crystal	space group	case	method	result
Na3LaBi2Se6	C2/m	light: 520, lifetime: 1, gap: HSE06, bands: semilocal	HSE06, with r2SCAN's spin-orbit correction	calculated energy gap of the cell's light-absorbing material 1.93 eV
VOF	P21	-	r2SCAN+U	B_0 164 GPa
Ni2TiSiO6	Pm	-	r2SCAN+U	ΔE_f -2.4 eV atom⁻¹
Ba2CaTeO6	Fm-3m	-	r2SCAN+rVV10	B_0 122 GPa
strontium zirconium niobium nitride SrZr2NbN5	Cmc2_1	-	r2SCAN	calculated E_g (direct) 0.96 eV
Ba-Ta-Ni compound BaTa5Ni3	Cmme	-	r2SCAN	calculated E_g 0.0 eV
Sc2GaTiO6	R-3	-	r2SCAN+U	ρ 4.01 g/cm^3; energy relative to the most stable decomposition products 81 meV atom⁻¹
BaSr7Ti4Tc4O24	P4/mmm	-	r2SCAN	ρ 5.81 g/cm^3; energy relative to the most stable decomposition products 8 meV atom⁻¹; E_coh 6.10 eV atom⁻¹